Computed values

crystal  symmetry  case  theory  remark  result
W2Mo2S5Te3  No. 156  antimony-for-tellurium substitution (site 3 of 3), 1 in every 9 substituted  DFT-LDA  -  calculated energy gap between occupied and unoccupied states 0.000 eV
Zr3Sc5Fe2Co6  No. 5  -  GGA-PBEsol  doubtful: it relaxed to a cell whose proportions differ from the given one's by over 8%  electronic density of states near the Fermi level (within about 0.4 eV) 0.627 states/eV per atom; spin polarization around the Fermi energy 11.83 %; highest spin magnetic moment among all atomic sites 0.402 Bohr magnetons; E_mix (ref. Sc4FeCo3 and Zr4FeCo3, both I4/mmm) -31.52 meV per atom
BSi2As  I-42d  (110) surface, 3.6 Å film  r2SCAN meta-GGA  -  average nearest-neighbor distance 1.991 angstrom; extent of the slab's atomic coordinates along the surface normal 2.466 angstrom; closest atom–atom distance 1.873 angstrom
Co2PtCu2(110)  No. 71  thickness t = 4.2 Å  optPBE-vdW  doubtful: it includes the strain energy of another functional's geometry  specific surface energy 1.61 J m⁻²
Nb4Pt4S15Br  No. 156  -  HISS  -  electronic density of states near the Fermi level (within about 0.4 eV) 0.240 states/eV per atom
TiTa2Mo6(10-10)  No. 162  thickness t = 13.3 Å  r2SCAN meta-GGA  -  specific surface energy 2.89 J m⁻²
NaP2SbS6  No. 4  arsenic-for-sulfur substitution (site 5 of 6), 1 in every 24 substituted  GGA-PBEsol  -  total magnetization of the cell 1 Bohr magnetons; highest spin magnetic moment among all atomic sites 0.268 Bohr magnetons
CdI2-type silicon disulfide  -  tin-for-sulfur substitution, 1 in every 48 substituted  DFT-LDA  -  calculated largest E_g near the Fermi energy 0.760 eV; calculated energy gap between occupied and unoccupied states 0.000 eV
TiCoNiZn  No. 216  neutral zinc on the titanium site, 32 atoms per supercell  GGA-PBEsol  -  electronic density of states near the Fermi level (within about 0.4 eV) 0.724 states/eV per atom
Au2Ag12In5  C2/m  (100) surface, 13.1 Å film  GGA-PBEsol  -  work function Φ 4.25 eV
Np2Pd2In  No. 127  cadmium-for-indium substitution, 1 in every 6 substituted  GGA-PBEsol  not the ground state  electronic density of states near the Fermi level (within about 0.4 eV) 2.910 states/eV per atom; spin polarization around the Fermi energy 78.03 %; total magnetization of the cell 46.81 Bohr magnetons; highest spin magnetic moment among all atomic sites 3.429 Bohr magnetons
NbMoN2  P63/mmc  (11-20) surface, 7.2 Å film  MS-B86bl  -  electronic density of states near the Fermi level (within about 0.2 eV) 0.610 states/eV per atom
RbNbI2Cl4  No. 2  -  r2SCAN meta-GGA  -  shear modulus (VRH average) 3.77 GPa; Young's modulus (Voigt–Reuss–Hill average) 9.95 GPa; isotropic Poisson ratio (VRH) 0.321; polycrystalline longitudinal elastic wave velocity v_l 2.023 km s⁻¹; S-wave velocity of the polycrystalline material 1.039 km s⁻¹; elastic Debye temperature θ_D 106.8 K
Nb6RuAu  Pm-3  -  r2SCAN+SOC  -  electronic density of states near the Fermi level (within about 0.4 eV) 0.764 states/eV per atom
PtAl3  Pnma  (100) surface, 13.7 Å film  r2SCAN meta-GGA  -  electronic density of states near the Fermi level (within about 0.2 eV) 0.317 states/eV per atom
CaIr2Si  No. 141  neutral vacant calcium site, supercell size: 32 atoms, reference: pure elements  r2SCAN meta-GGA  -  formation energy E_f 4.29 eV
Au3Ag5In4  No. 156  neutral silver on the indium site (site 2 of 4), supercell size: 48 atoms, reference: pure elements  GGA-PBEsol  -  formation energy E_f -0.18 eV
Sc2Co2Si  No. 12  neutral vacant silicon site, supercell size: 35 atoms, reference: pure elements  r2SCAN meta-GGA  -  formation energy E_f 3.68 eV
SrLa2S2F4(100)  No. 139  thickness t = 6.0 Å  r2SCAN+SOC  -  specific surface energy 0.97 J m⁻²
Ti3NiAl6  No. 38  -  GGA-PBEsol  -  electronic density of states near the Fermi level (within about 0.4 eV) 0.747 states/eV per atom
AgTeCl3F3  No. 42  -  r2SCAN meta-GGA  doubtful  mean shortest distance from F to any other atom 1.984 angstrom
TiIrZn2  F-43m  (110) surface, 12.9 Å film  GGA-PBEsol  -  calculated E_g 0.00 eV
Rb2NaAsF6  Fm-3m  Mg substituting for Na, 1 in 4  DFT-LDA  doubtful  total magnetization of the cell 0.407 Bohr magnetons; highest spin magnetic moment among all atomic sites 0.085 Bohr magnetons
BaPtGa(100)  No. 129  thickness t = 4.6 Å  GGA-PBEsol  doubtful  electronic density of states near the Fermi level (within about 0.2 eV) 0.855 states/eV per atom
cubic perovskite SrFeO3  Pm-3m  Nb substituting for Sr, 1 in 8  MVS  -  electronic density of states near the Fermi level (within about 0.4 eV) 0.151 states/eV per atom; total magnetization of the cell 34.97 Bohr magnetons; highest spin magnetic moment among all atomic sites 3.802 Bohr magnetons
ilmenite-type calcium stannate  -  ruthenium-for-tin substitution, 1 in every 8 substituted  GGA-PBEsol  -  total magnetization of the cell 2 Bohr magnetons; highest spin magnetic moment among all atomic sites 1.230 Bohr magnetons
Mg3Au4Sn  No. 229  gallium-for-tin substitution, 1 in every 4 substituted  TM  doubtful: it includes the strain energy of another functional's geometry  energy of substitution -0.28 eV
MgLa2N2  I4/mmm  (101) surface, 10.8 Å film  HISS+SOC  -  electronic density of states near the Fermi level (within about 0.2 eV) 0.379 states/eV per atom
YPd3Au4(100)  No. 139  thickness t = 10.2 Å  vdW-DF2  -  electronic density of states near the Fermi level (within about 0.2 eV) 0.418 states/eV per atom
HfZrTiPtS8  P2/m  -  vdW-DF-cx  -  calculated E_g 0.47 eV
Fe5Pt4Pd(101)  No. 123  thickness t = 10.6 Å  EAM (force field)  -  specific surface energy 2.53 J m⁻²
CoPt2Cu4(100)  No. 71  thickness t = 6.7 Å  GGA-PBEsol  -  net magnetic moment μ 0.30 μB/atom